Computed values

According to DFT-PBE, monoclinic TaNbC (tantalum niobium carbide) (P21/m) has a density ρ of 11.25 g/cm³, a nearest-neighbor distance averaged over all atoms of 2.195 Å, an a-axis length of 4.973 Å, a b of 3.130 Å, a c-axis length of 10.85 Å and a conventional unit-cell parameter β of 90.01 degrees.

According to DFT-PBEsol, tetragonal Rb2PbCdF6 (rubidium lead cadmium fluoride) (P4/mmm) has a harmonic mean of the directional hole effective masses of 0.425 m₀.

According to PW91, linnaeite (Co3S4) has a DOS within ~0.4 eV of EF of 0.680 states/eV per atom.

At the LAK level, Ni4GeSi3 (Pm) shows a DOS within ~0.2 eV of EF of 0.255 states/eV per atom.